rev-vdW-DF2 run on SiH3N(CH3)2 adsorbed on Si-terminated tetragonal MoSi2(112) precovered with 3.6 (Cp) per nm², 1.65 nm² surface supercell (remark: this method missed its lab check on clean surfaces; the search may have missed a lower arrangement of the layer; the clean surface's cell may differ in width; it binds differently on the clean surface) finished: change in adsorption energy from the clean surface (positive if weaker) = 0.89 eV
r²SCAN+rVV10//rev-vdW-DF2 run on adsorbed Zn atom on Zn-precovered Rh(111), precoverage 15.9 × 10¹⁴ cm⁻², 1.57 nm² surface supercell (remark: the same calculation in rev-vdW-DF2 missed its lab check on clean surfaces; the slab's lower magnetic state isn't used; the clean surface's cell may differ in width) finished: change in adsorption energy from the clean surface (positive if weaker) = 1.37 eV
RPBE//rev-vdW-DF2 run on CH₃CH₂OH adsorbed on the Mo(110) surface precovered with 1.7 × 10^14 C₆H₆/cm², 1.75 nm² surface supercell (remark: the same calculation in rev-vdW-DF2 missed its lab check on clean surfaces; the clean surface's cell may differ in width) finished: change in adsorption energy from the clean surface (positive if weaker) = 0.36 eV
rev-vdW-DF2 run on MoO2Br2 adsorbed on Si-terminated Mo3Si(110) precovered with 11.8 O per nm², 1.35 nm² cell (remark: this method missed its lab check on clean surfaces; the surface itself rearranges; the layer rearranges into a higher form than its reference, and a lower one may exist; it may split as it lands; the layer has a lower arrangement that the search missed) finished: change in adsorption energy from the clean surface (positive if weaker) = 1.21 eV
r²SCAN+rVV10//rev-vdW-DF2 run on COOH adsorbed on the (101̄5) surface of Ru precovered with 2.4 Me-amd per nm², 1.69 nm² cell, Me-amd: N,N'-dimethylacetamidinate (remark: the same calculation in rev-vdW-DF2 missed its lab check on clean surfaces; the clean surface's cell may differ in width) finished: change in adsorption energy from the clean surface (positive if weaker) = -0.06 eV
RPBE//rev-vdW-DF2 run on Si₂H₆ on the CH₃O-modified TaSi₂(101̄2) slab (silicon termination, initial CH₃O surface density 7.9 per nm²), 1.53 nm² surface supercell (remark: the same calculation in rev-vdW-DF2 missed its lab check on clean surfaces; the surface itself rearranges; the layer rearranges into a lower form than its reference; an adsorbed state may be short-lived; it may split as it lands; an adsorbate has partly split; the layer has a lower arrangement that the search missed; the search may have missed a lower arrangement of the layer; may include a further rebuilding of the surface; it binds differently on the clean surface) finished: change in adsorption energy from the clean surface (positive if weaker) = 0.62 eV
optB88-vdW//rev-vdW-DF2 run on Ir(hfac)(CO)2 adsorbed on Ir(211) precovered with 7.7 O per nm², 1.82 nm² cell, hfac: hexafluoroacetylacetonate (remark: the same calculation in rev-vdW-DF2 missed its lab check on clean surfaces; an adsorbed state may be short-lived; it binds differently on the clean surface) finished: change in adsorption energy from the clean surface (positive if weaker) = 2.49 eV
rev-vdW-DF2 run on HF* on CsCl-structured RuSi(110), Ru/Si-terminated, precovered with 14.4 F nm⁻², 0.97 nm² surface supercell (remark: this method missed its lab check on clean surfaces; the surface itself rearranges; the layer rearranges into a lower form than its reference; an adsorbed state may be short-lived; the layer has a lower arrangement that the search missed; the search may have missed a lower arrangement of the layer; may include a further rebuilding of the surface; the layer is metastable; it binds differently on the clean surface) finished: change in adsorption energy from the clean surface (positive if weaker) = -0.13 eV